- Br-exchanged Si(110):H (one H per top Si atom) with 4.8 H per nm² converted to Br, removal of one surface atom as SiBr(g), cell area 1.25 nm²: rev-vdW-DF2//r2SCAN+rVV10 (remark: not checked against measurements; an upper bound) removal energy of the most easily removed site found, with surface species providing any ligands 4.94 eV